Computed values

the (100) Y2Ta3Ge4 surface (space group No. 14) was studied in the study of adsorption in HSE06+D4 (starting from r2SCAN's structures), where its H adsorption energy (HSE06+D4) equals -0.93 eV, its energy of adsorption of OH from the D4-corrected HSE06 hybrid functional equals -1.79 eV and its hydrogen adsorption energy minus OH adsorption energy from HSE06 with the D4 dispersion correction equals 0.86 eV.

the (102) ZnSiAsP surface (space group No. 24) was studied in the study of adsorption in HSE06+D4 (starting from r2SCAN+rVV10's structures), where its H adsorption energy (HSE06+D4) equals -0.47 eV.